Calculated properties

Crystal, System, Method, Remark, Minimum log10 ratio of the uptake rate on Mo(110) to that on AlN at 250 °C, Upper limit of log10 of the uptake rate on Mo(110) over that on AlN at 250 °C
pristine Mo(110) against AlN(0001) whose top-layer Al atoms carry NH2 (75%) or NH3 (25%), "initial uptake of MoO2Cl2 after the inhibitor butylphosphonic acid (100 Pa; a layer with a one-molecule gap in each cell wherever it stays), P_prec = 10 Pa", transition-state theory on optB88-vdW//r2SCAN+rVV10 (no better than guessing on published processes), "r2SCAN+rVV10 missed its lab check on sticking probabilities; first steps on ideal surfaces, not a film's selectivity; the limits are for a further step that takes 1 s or no time; this approach missed its lab check on selectivity", -9.2, -6.2